Computed values

We ran PET-MAD-S 1.6+D3(BJ) (machine-learned potential) on BeGaAlTe₄ (space group I4̄, no. 82) (+1.6% (001) biaxial strain) and found that its E(ε) − E(0) is 2.848 meV per atom and its average in-plane normal stress (+ tensile, − compressive) is 0.974 GPa.
When α-cristobalite GeO₂ (space group P4₁2₁2, no. 92) (+2.25% [100] uniaxial strain) is calculated with PET-OMAD-S (machine-learned potential), the E(ε) − E(0) is 0.902 meV per atom and the uniaxial normal stress (compression negative) is 0.895 GPa.